Compound, Case, Method, Remark, Result
β-Si3N4(0001) surface with 6.0 NH2 and 6.0 NH groups per nm², "Ti atom (bonded to 4 I, and to N of the surface) of intact adsorbed TiI4, surface concentration Γ = 0.67 nm⁻²", r²SCAN ΔSCF on r²SCAN+rVV10 geometries, not checked against measurements; a bond of the surface opens; less sure for a transition metal in a compound, initial-state part of the Ti 2p3/2 shift (relative to Ti bonded to 4 I in gaseous titanium tetraiodide) -1.92 eV
bare TiN(100), "surface Ti atom (bonded to 5 N, and to N of the adsorbate; 0.1 Å below the adsorbate-free surface's top heavy atom; one of 2 alike) beside intact adsorbed SiMe2(NMe2)2, coverage 0.86 per nm²", r²SCAN ΔSCF on r²SCAN+rVV10 geometries, "its lab check passed, but had no case like this", "Ti 2p3/2 CLS in the initial-state approximation, relative to the substrate peak 0.26 eV"
"hydroxylated α-Al2O3(0001), with 15.3 bridging OH per nm²", "Ti atom (bonded to 4 I, and to 3 O of the surface) of intact adsorbed TiI4, coverage 0.73 per nm²", r²SCAN ΔSCF on r²SCAN+rVV10 geometries, not checked against measurements; less sure for a transition metal in a compound, initial-state part of the Ti 2p3/2 shift (relative to Ti bonded to 4 I in gaseous titanium tetraiodide) -0.66 eV
bare (100)-oriented silicon surface with asymmetric dimers in a primitive (2×2) pattern, "Ti atom (in Br3Ti; bonded to 3 Br, and to 4 Si of the surface) of reacted TiBr4 (split into Br3Ti (on Si) and Br (on Si)), surface concentration Γ = 0.85 nm⁻²", r²SCAN ΔSCF on r²SCAN+rVV10 geometries, not checked against measurements; other products may be lower; less sure for a transition metal in a compound, initial-state contribution to the Ti 2p3/2 core-level shift relative to Ti bonded to 4 Br in gas-phase TiBr4 -0.40 eV